r2SCAN+rVV10 run on otherwise clean Si(001)-2×1, with one Ge atom just under the site, reaction SiH3* → SiH2* + H* (decomposition of an adsorbed fragment; the group's H moves to a surface Si atom that is three or more bonds from its site, and its Si atom bonds to a surface Si atom that is bonded to its site) at the two atoms of one dimer (Si-SiH3 and Si-H), 2.36 nm² cell (remark: a bare dimer is flat rather than buckled in some state; a structure isn't fully relaxed) finished: zero-point correction to the activation barrier = -0.06 eV
r2SCAN meta-GGA run on zinc-blende AsGa, diffusion of Ga-site Ti via Ga vacancies, path: the lowest for long-range travel, charge -2 (remark: a rival form or path lies close; this method missed its lab check) finished: energy barrier to migration with the cell volume changed hydrostatically by -1.5% = 1.859 eV, energy barrier to migration with the cell volume changed hydrostatically by +1.5% = 1.835 eV, E_m at -2% biaxial (001) in-plane strain, most favourable orientation = 1.777 eV, E_m at +2% biaxial (001) in-plane strain, most favourable orientation = 1.723 eV, migration energy at -1% strain under uniaxial stress along [110], most favorable orientation = 1.830 eV, migration energy at +1% strain under uniaxial stress along [110], most favorable orientation = 1.815 eV
HSE06 at r2SCAN's lattice run on diamond cubic Si, Au–N complex (Au_{Si}–N_{Si}), charge -1, Cs symmetry, local vibrational mode: the highest of 2 finished: harmonic vibrational frequency (64-site supercell, single k-point) = 664 cm-1
r2SCAN meta-GGA run on Ga substituting for Ag at the Σ5 (310)[001] symmetric tilt grain boundary in fcc Ag, one Ga atom per 0.27 nm² of boundary, pulled along its normal at 0 K with the lateral lattice held, 40-site bicrystal 4.1 Å across at its narrowest with boundaries 13 Å apart (remark: not checked against measurements; usually a few % past an instability) finished: ideal tensile strength (maximum normal stress) = 9.9 GPa
r2SCAN meta-GGA run on amorphous InGaZnO_x (In/Ga/Zn molar ratio 5/1/6), interstitial H (charge 0; with a neutral H atom or a hole on O) (remark: not checked against measurements; a learned potential made the glass; such forms are almost never the stable ones; most sites ionize in HSE06) finished: standard deviation of the full EPR spectrum due to In, Ga and H hyperfine coupling, averaged over 10 sites = 15.2 mT, narrowest overall EPR linewidth (standard deviation) from In, Ga and H hyperfine interactions across 10 sites = 8.2 mT, largest overall EPR linewidth (standard deviation) from In, Ga and H hyperfine interactions across 10 sites = 23.8 mT, site-to-site variability (1σ) of the overall EPR envelope width, taken as a standard deviation, from In, Ga and H hyperfine structure (10 sites) = 4.6 mT
scalar-relativistic LDA run on two-atom system of uncharged Ne and Bi in free space, lowest-energy state found, with respect to the isolated atoms (remark: not checked against measurements) finished: interaction potential at an internuclear distance of 0.25 Å = 7981.4 eV, interaction potential at an internuclear distance of 0.3 Å = 5141.6 eV, interaction potential at an internuclear distance of 0.35 Å = 3478.2 eV, interaction potential at an internuclear distance of 0.4 Å = 2443.4 eV, interaction potential at an internuclear distance of 0.45 Å = 1757.8 eV, interaction potential at an internuclear distance of 0.5 Å = 1284.6 eV
HSE06 on r2SCAN geometries run on glassy InGaZnO4, Zn atom (bonded to 4 O at 1.91 to 2.02 Å), melt-quench model no. 3, without defects (remark: such values missed their lab check; a learned potential made the glass) finished: ⁶⁷Zn NMR quadrupolar coupling parameter C_Q = 13.9 MHz
HSE06 hybrid DFT run on 2H-MoS2 (P63/mmc), Au at an interstitial site (remark: a lower state may be missing; spin-orbit coupling matters here, and is left out; less sure for a partly filled d or f shell; this method missed its lab check) finished: (+/−) defect level above the top of the valence band = 1.29 eV, (+/−) defect level below the bottom of the conduction band = 0.16 eV
HSE06 (partly with r2SCAN force constants) + T-matrix and Boltzmann transport run on wurtzite AlN, B at an interstitial site, q = +3, defect density 1×10²⁰ cm⁻³, without phonon-carrier scattering, orientational average (remark: the same calculation in r2SCAN missed its lab check on dopants that give free carriers; the defect's scattering is probably a little low; from a small supercell, whose images affect the defect strongly) finished: κ_lat at 300 K with defect-induced IFC changes alone (defect mass set to zero) = 135 W/m-K
DFT (PBEsol) run on 4H-SiC(0001) slab with one OH adsorbed on every first-layer Si atom, band of the Si-C stretch of CH3 bonded to Si (mixed with the rock of CH3 bonded to Si; 2 modes per cell) at the reacting site after the step O-H* + SiMe3(NMe2) → O-SiMe3* + HNMe2, supercell cross-section 1.0 nm² (remark: not checked against measurements; an idealized termination; the product may have lower forms; rough, from few k-points) finished: sum of the two in-plane components of the infrared intensity per cell = 1.8 km/mol
r2SCAN meta-GGA run on amorphous InGaZnO_x (In/Ga/Zn molar ratio 2/1/1), O atom (bonded to 3 In and 1 Ga at 1.96 to 2.35 Å), melt-quench model no. 1, without defects (remark: such values missed their lab check; a learned potential made the glass) finished: ¹⁷O quadrupole coupling C_Q (eQV_zz/h) = 3.66 MHz, asymmetry η_Q of the quadrupole coupling tensor = 0.41
RPBE run on Si substituting for Cu at the Σ5 (310)[001] symmetric tilt grain boundary in θ-CuAl2, Γ = 1/0.91 atoms/nm² (remark: not checked against measurements) finished: energy of the solute at its most stable segregation site minus that on a substitutional site in bulk CuAl2 = 0.01 eV
transition-state theory on r2SCAN+rVV10 run on OH-terminated amorphous SiO2 (4.1 OH nm⁻²), methoxo(methyl)bis(methylcyclopentadienyl)hafnium adsorbed on a full inhibitor layer of butylphosphonic acid (bound by BuPO3H2 + OH* → PC4H10O3* + H2O; 3.4 per nm²), less one molecule per cell,, simulation cell cross-section 1.45 nm² (remark: not checked against measurements; a better pose may have been missed; one patch of a glass that a learned potential made; the slab has a lower form; with estimated vibrations) finished: Arrhenius E_des for intact molecular desorption at 250 °C = 0.74 eV, log10 of the desorption prefactor of the molecularly adsorbed species in s⁻¹ at 250 °C = 18.8, log10[k_des,mol (s⁻¹)] at 150 °C = 9.9, log10[k_des,mol (s⁻¹)] at 250 °C = 11.6, log10[k_des,mol (s⁻¹)] at 350 °C = 12.8
transition-state theory on rev-vdW-DF2//r2SCAN+rVV10 run on bare W(110), reaction Hf(OiPr)4 → Hf(OiPr)3* + OiPr* (Hf(OiPr)4 = tetraisopropoxohafnium) at a full inhibitor layer of butanethiol (bound by BuSH → C4H9* + S* + ½ H2; 2.7 per nm²), 1.48 nm² cell, gas at 10 Pa (remark: not checked against measurements; an unconfirmed saddle; the inhibitors move aside, over an unknown barrier; with estimated vibrations) finished: log10 of the reverse rate constant in s⁻¹ at 250 °C = 2.3
r2SCAN+rVV10 run on clean Ge(001)-2×1, strained by −3.0% in its plane, reaction SiHCl3(g) → SiHCl2* + Cl* (dissociative adsorption; the two halves go to the two atoms of one dimer) at whichever two nearby dimer atoms give the lowest path (bare Ge and bare Ge), 2.41 nm² cell (remark: this method missed its lab check on barriers) finished: activation energy from the adsorbed state = 0.40 eV, ΔE‡ measured from the infinitely separated reactants = 0.00 eV, activation energy of the reverse reaction = 1.60 eV, effective energy barrier (largest climb from any state to any later state on the path) = 0.40 eV
rev-vdW-DF2 run on adsorbed OCHCHCO on Co(0001) finished: ΔZPVE on adsorption = 0.03 eV, net Bader charge of the adsorbate = -1.23 e, ΔΦ_ads at an area of 0.85 nm² per adsorbate = -0.40 eV, maximum harmonic vibrational wavenumber of the adsorbate = 3033 cm-1
ωB97M-V without VV10//ωB97X-D3(BJ) run on gaseous TiCl2(NEt2), name: dichloro(diethylamido)titanium finished: net dipole moment = 4.14 D
HSE06-D3(BJ)//r2SCAN+rVV10 run on OH-terminated amorphous Al2O3 (7.2 OH nm⁻²), reaction [C6H6N]* + WCl5 → Cl* + [C6H6N]WCl4 at a full inhibitor layer of aniline (bound by aniline + OH* → C6H6N* + H2O; 4.5 per nm²), less one molecule per cell,, simulation cell cross-section 1.11 nm² (remark: not checked against measurements; its electronic state is in doubt; one patch of a glass that a learned potential made; the slab has a lower form) finished: transition-state level, with the zero of energy at the separated reactants = -0.17 eV, activation barrier from the adsorbed state = 0.63 eV
PBEsol ΔSCF on HSE06 geometries run on a-HfO2 on a-In2O3, O atom (bonded to 2 In at 2.09 to 2.10 Å and 1 Hf at 2.16 Å; 4.0 Å from the defect's centre; 1.4 Å into the amorphous In2O3 from the interface) at an O vacancy with added 2 F (charge 0; 0.8 Å into the amorphous In2O3 from the interface) in a stack (remark: atoms' shifts narrowly missed their lab check; one small model of the interface) finished: O 1s CLS vs. the same atom with the defect absent = -0.44 eV, initial-state contribution to the O 1s core-level shift relative to the same atom without the defect = -0.59 eV, final-state (screening) contribution to the O 1s binding energy shift relative to the same atom in the defect-free structure = 0.15 eV
HSE06 hybrid DFT run on an O vacancy near the interface of amorphous HfO2 on amorphous InGaZn4O7, 2.7 Å into the amorphous InGaZn4O7 from interface 1, at a site bonded to 1 Ga + 3 Zn (remark: one site in one model; this method missed its lab check) finished: Fermi contact coupling of 67Zn at the atom carrying the most spin, charge state +1 = 259.7 MHz
DFT-LDA run on TiO2 in the rutile structure with Sc on 1 of the Ti sites and H on 1 of the interstitial sites in 8 formula units, lowest-energy arrangement identified, zero stress, space group P1, ideal rutile cell setting with a ≤ b (remark: not checked against measurements; undoped rutile TiO2 comes out much too soft; includes local shifts around the defects) finished: mean polar off-centring of titanium along the a axis = 0.041 angstrom, average polar displacement of Ti along b = 0.007 angstrom, mean Ti polar displacement ⟨u_c⟩ = 0.000 angstrom, ionic polarisation using formal charges = 7.0 μC/cm²
HSE06 on r2SCAN+rVV10 geometries run on h-BN-like Al0.83Sc0.17N with 4.17% Y substitution on the cation sublattice, layers constrained to be planar, fully relaxed Al38Sc8Y2N48 supercell, one special quasi-random structure (remark: this method missed its lab check) finished: computed bandgap energy (counting any defect levels) = 3.36 eV
r2SCAN molecular dynamics run on bare WC(0001), ending in W, recoil ejection of C from the surface, 0.88 nm² slab at 0 K, C launched at 12.58 eV along the outward normal from 1.35 Å below the top atom, 6 bonds to substrate W, single run finished: attractive force drawing C back to the surface after 3.9 fs = 8.21 eV/Å, attractive force drawing C back to the surface after 8.64 fs = 6.31 eV/Å, attractive force drawing C back to the surface after 13.6 fs = -3.82 eV/Å, attractive force drawing C back to the surface after 18.96 fs = -3.90 eV/Å, attractive force drawing C back to the surface after 22.82 fs = 2.54 eV/Å, attractive force drawing C back to the surface after 27.75 fs = 5.13 eV/Å
r2SCAN-D4//ωB97X-D3(BJ) run on gas-phase dissociation BH(OMe) → BH + OCH3 (remark: not checked against measurements) finished: BDE at 0 K = 5.38 eV